r²SCAN predicts that W3Ge (Pm-3n, cubic) has a PDOS(EF) of tungsten 5d orbitals per eV per atom of W of 0.48, a PDOS(EF) of germanium 4s orbitals per eV per atom of Ge of 0.011 and a PDOS(EF) of germanium 4p orbitals per eV per atom of Ge of 0.085. r²SCAN gives CaY2CSb (P4/mmm, tetragonal) a PDOS(EF) of calcium 3d orbitals per eV per atom of Ca of 0.28, a PDOS(EF) of yttrium 4d orbitals per eV per atom of Y of 0.69, a PDOS(EF) of carbon 2p orbitals per eV per atom of C of 0.083, a PDOS(EF) of antimony 5s orbitals per eV per atom of Sb of 0.014 and a PDOS(EF) of antimony 5p orbitals per eV per atom of Sb of 0.056. r²SCAN predicts that PdPtSi (Pnma, orthorhombic) has a PDOS(EF) of palladium 4d orbitals per eV per atom of Pd of 0.12, a PDOS(EF) of platinum 5d orbitals per eV per atom of Pt of 0.093 and a PDOS(EF) of silicon 3p orbitals per eV per atom of Si of 0.21. r²SCAN gives CaY12Co6 (Im-3) a PDOS(EF) of calcium 3d orbitals per eV per atom of Ca of 0.30, a PDOS(EF) of yttrium 4d orbitals per eV per atom of Y of 0.63 and a PDOS(EF) of cobalt 3d orbitals per eV per atom of Co of 0.46. r2SCAN+rVV10 predicts that ZrTa2Se6 (C2/m, monoclinic) has a PDOS(EF) of zirconium 4d orbitals per eV per atom of Zr of 0.48, a PDOS(EF) of tantalum 5d orbitals per eV per atom of Ta of 1.24 and a PDOS(EF) of selenium 4p orbitals per eV per atom of Se of 0.18. r²SCAN gives La6Au2Al (Immm, orthorhombic) a PDOS(EF) of lanthanum 5d orbitals per eV per atom of La of 1.22, a PDOS(EF) of lanthanum 4f orbitals per eV per atom of La of 0.14, a PDOS(EF) of gold 5d orbitals per eV per atom of Au of 0.074 and a PDOS(EF) of aluminum 3p orbitals per eV per atom of Al of 0.43. r2SCAN+rVV10 predicts that La6Sn2BiSe3 (C2/m, monoclinic) has a PDOS(EF) of lanthanum 5d orbitals per eV per atom of La of 0.35, a PDOS(EF) of lanthanum 4f orbitals per eV per atom of La of 0.056, a PDOS(EF) of tin 5s orbitals per eV per atom of Sn of 0.001, a PDOS(EF) of tin 5p orbitals per eV per atom of Sn of 0.17, a PDOS(EF) of bismuth 6s orbitals per eV per atom of Bi of 0.001 and a PDOS(EF) of bismuth 6p orbitals per eV per atom of Bi of 0.075. r²SCAN predicts that Ba3In2 (I4/mmm, tetragonal) has a PDOS(EF) of barium 5d orbitals per eV per atom of Ba of 0.35, a PDOS(EF) of indium 5s orbitals per eV per atom of In of 0.040 and a PDOS(EF) of indium 5p orbitals per eV per atom of In of 0.38. r²SCAN gives Zn2InGa3 (C2/m, monoclinic) a PDOS(EF) of zinc 3d orbitals per eV per atom of Zn of 0.011, a PDOS(EF) of indium 5s orbitals per eV per atom of In of 0.095, a PDOS(EF) of indium 5p orbitals per eV per atom of In of 0.29, a PDOS(EF) of gallium 4s orbitals per eV per atom of Ga of 0.086 and a PDOS(EF) of gallium 4p orbitals per eV per atom of Ga of 0.29. r²SCAN predicts that Sc4CuAg3 (P4/mmm, tetragonal) has a PDOS(EF) of scandium 3d orbitals per eV per atom of Sc of 0.87, a PDOS(EF) of copper 3d orbitals per eV per atom of Cu of 0.11 and a PDOS(EF) of silver 4d orbitals per eV per atom of Ag of 0.062. r2SCAN+rVV10 predicts that HfTaTe4 (P2/m) has a PDOS(EF) of hafnium 5d orbitals per eV per atom of Hf of 0.57, a PDOS(EF) of tantalum 5d orbitals per eV per atom of Ta of 1.17, a PDOS(EF) of tellurium 5s orbitals per eV per atom of Te of 0.006 and a PDOS(EF) of tellurium 5p orbitals per eV per atom of Te of 0.21. r²SCAN predicts that Zr2Ga (I4/mcm, tetragonal) has a PDOS(EF) of zirconium 4d orbitals per eV per atom of Zr of 0.99, a PDOS(EF) of gallium 4s orbitals per eV per atom of Ga of 0.018 and a PDOS(EF) of gallium 4p orbitals per eV per atom of Ga of 0.32. r²SCAN gives LaCe2Pd4Ge2Si2 (Immm, orthorhombic) a PDOS(EF) of germanium 4p orbitals per eV per atom of Ge of 0.47 and a PDOS(EF) of silicon 3p orbitals per eV per atom of Si of 0.53. r²SCAN predicts that NbV4W5 (P4/mmm, tetragonal) has a PDOS(EF) of niobium 4d orbitals per eV per atom of Nb of 0.47, a PDOS(EF) of vanadium 3d orbitals per eV per atom of V of 0.79 and a PDOS(EF) of tungsten 5d orbitals per eV per atom of W of 0.59. r²SCAN predicts that La5Sn3N (C2/m, monoclinic) has a PDOS(EF) of lanthanum 5d orbitals per eV per atom of La of 0.28, a PDOS(EF) of lanthanum 4f orbitals per eV per atom of La of 0.023, a PDOS(EF) of tin 5s orbitals per eV per atom of Sn of 0.005, a PDOS(EF) of tin 5p orbitals per eV per atom of Sn of 0.23 and a PDOS(EF) of nitrogen 2p orbitals per eV per atom of N of 0.030. r²SCAN gives Ni2GeP (Pbcm, orthorhombic) a PDOS(EF) of nickel 3d orbitals per eV per atom of Ni of 0.53, a PDOS(EF) of germanium 4s orbitals per eV per atom of Ge of 0.059, a PDOS(EF) of germanium 4p orbitals per eV per atom of Ge of 0.33 and a PDOS(EF) of phosphorus 3p orbitals per eV per atom of P of 0.35.